Simulation summary

Task: estimate the DFT (PBEsol) result for the (100) surface of HfTi3O (Pm-3m).
Answer: surface energy 1.74 J/m²

Q: What does r2SCAN+rVV10 give for the C15 YRh₂(100)/cubic MgS(100) interface (remark: this method failed a lab check: work of separation)?
A: The work of separation is 1.42 J/m².

Task: estimate the r2SCAN+rVV10 with HSE06 band edges result for cubic ZnS(110) with a SiC(110) [F-43m] overlayer.
Answer: valence offset (film less substrate) 0.396 eV and conduction offset (film less substrate) -0.784 eV

Q: What does r2SCAN+rVV10 with HSE06 band edges give for the cubic HfB₁₂(100)/4H SiC(11-20) interface (remark: this method failed a lab check: a barrier's change between two metals on one substrate)?
A: The electron barrier is 1.71 eV and the hole barrier is 1.44 eV.

Q: What does r2SCAN+rVV10 give for P42/mnm TiO2(110) on P63/mmc InGaO3(0001)?
A: The work of separation is 0.561 J/m², the shortest distance across is 1.86 Å and the interface dipole is 0.704 eV.

Task: estimate the r2SCAN+rVV10 result for P42/mnm GeO2(110) on C2/m Ga2O3(100).
Answer: work of separation 0.633 J/m², shortest distance across 2.09 Å and interface dipole -0.991 eV

Q: What does DFT (r2SCAN) give for trigonal B1 Ni1 Ta1 (#164)?
A: The formation energy is -0.28 eV per atom.

Q: What does G0W0@r2SCAN give for Al2TeO6 (P42/mnm)?
A: The calculated excess of the least direct gap over the band gap by G0W0, before the exciton is 0.00 eV.